Calculated properties

Task: estimate the r²SCAN+rVV10 result for the (112) surface of In4PbBi3 in I4/mcm (remark: perhaps lowered by a distortion).
Answer: E_surf 0.5 J/m²

Task: estimate the r²SCAN result for a tetragonal PdTl2(332) slab in I4/mcm.
Answer: E_surf 0.5 J/m²

Task: estimate the r²SCAN result for a rhombohedral Li2ZrWO6(01-12) slab in R3 (remark: may be polar).
Answer: E_surf 1.4 J/m²

Q: What does r²SCAN give for a monoclinic Ti3Ni4P4(101) slab in Pm (no spin)?
A: The E_surf is 1.8 J/m².

Task: estimate the r²SCAN result for a tetragonal Na4CrO5(130) slab in I4 (no spin).
Answer: E_surf 0.4 J/m²

Q: What does PBEsol give for a tetragonal NaIn2Ga(111) slab in P4/mmm?
A: The E_surf is 0.4 J/m².

Task: estimate the r²SCAN+rVV10 result for the (111) surface of MnFeGa2 in I4/mmm.
Answer: E_surf 1.8 J/m²

Task: estimate the r²SCAN result for a trigonal TiTa6Nb2(11-21) slab in P-3m1.
Answer: E_surf 2.6 J/m²

Task: estimate the r²SCAN result for the (031) surface of ZrWMo in Imma.
Answer: E_surf 3.1 J/m²

Task: estimate the r²SCAN result for the (103) surface of CuTaS3 in Pnma.
Answer: E_surf 0.3 J/m²

Task: estimate the r²SCAN result for a chalcopyrite MgSnAs2(211) slab in I-42d.
Answer: E_surf 0.7 J/m²

Q: What does r²SCAN give for a hexagonal Sc2AlB2(0001) slab in P-6m2?
A: The E_surf is 1.5 J/m².

Q: What does r²SCAN+rVV10 give for an orthorhombic Na3Cd2In9(103) slab in Immm (remark: perhaps lowered by a distortion)?
A: The E_surf is 0.7 J/m².

Q: What does r²SCAN give for the (112) surface of GeS2 in I-42d?
A: The E_surf is 0.5 J/m².

Q: What does r²SCAN give for the (21-31) surface of Ti4Al3 in P6/mmm?
A: The E_surf is 2.1 J/m².

Q: What does PBEsol give for an orthorhombic Ho5Tl2Sb2(401) slab in Cmce?
A: The E_surf is 1.1 J/m².

Q: What does r²SCAN give for a hexagonal HoMn2(11-22) slab in P63/mmc?
A: The E_surf is 1.5 J/m².

Q: What does r²SCAN give for a tetragonal BaNb5O8(100) slab in P4/m?
A: The E_surf is 1.1 J/m².

Q: What does r²SCAN give for an A15 Nb3Bi(221) slab?
A: The E_surf is 1.9 J/m².

Task: estimate the r²SCAN+rVV10 result for the (110) surface of Ca6Bi3O in Cc.
Answer: E_surf 0.6 J/m²

Q: What does r²SCAN give for the (010) surface of Hf4NbGe4 in Pnma?
A: The E_surf is 1.5 J/m².

Task: estimate the r²SCAN result for a monoclinic YHf3N4(001) slab in C2/m.
Answer: E_surf 2.0 J/m²

Q: What does r²SCAN+rVV10 give for a huntite-type YGa3(BO3)4(31-42) slab in R32?
A: The E_surf is 1.5 J/m².

Task: estimate the r²SCAN+rVV10 result for a tetragonal GaGe2Sb(111) slab in I-42d.
Answer: E_surf 0.9 J/m²

Q: What does PBEsol give for a cubic Bi2Ru2O7(211) slab in Fd-3m?
A: The E_surf is 1.2 J/m².

Task: estimate the r²SCAN result for a tetragonal TiNb4Mo3(001) slab in P4/mmm.
Answer: E_surf 2.5 J/m²

Task: estimate the r²SCAN result for an orthorhombic Sn2Te3(102) slab in Pnma.
Answer: E_surf 0.1 J/m²

Task: estimate the r²SCAN+rVV10 result for an orthorhombic ZrBi(041) slab in Cmcm.
Answer: E_surf 1.1 J/m²

Q: What does r²SCAN+rVV10 give for an orthorhombic CsLa2AgS4(110) slab in Cmcm?
A: The E_surf is 0.7 J/m².

Q: What does r²SCAN give for an orthorhombic K2PtAs2(100) slab in Cmcm (remark: perhaps lowered by a distortion)?
A: The E_surf is 0.3 J/m².

Task: estimate the r²SCAN result for an orthorhombic In2TiO5(100) slab in Pnma.
Answer: E_surf 1.0 J/m²

Task: estimate the r²SCAN result for a rhombohedral ZnIn2SnO6(10-14) slab in R3.
Answer: E_surf 1.3 J/m²